DFT results

[DFT (r2SCAN)] triclinic Ni₂Rb₅O₄ (P1̄): V/N = 23 Å^3/atom
[r2SCAN+rVV10] monoclinic NiCaBa (P2₁/m): V/N = 34 Å^3/atom
[DFT (r2SCAN)] cubic Fe₄MoZr (F4̄3m): V/N = 14 Å^3/atom
[DFT (r2SCAN)] orthorhombic Ni₂SrGe (Pmmn): V/N = 19 Å^3/atom
[DFT (r2SCAN)] hexagonal GaAuSr (P6̄m2): V/N = 25 Å^3/atom
[DFT (r2SCAN)] triclinic InHg₂KF₈ (P1̄): V/N = 15 Å^3/atom
[DFT (r2SCAN)] orthorhombic Pt₂Rh₂Y₅ (Cmce): V/N = 23 Å^3/atom
[DFT (r2SCAN)] hexagonal SnNb₄C₂P (P6̄m2): V/N = 15 Å^3/atom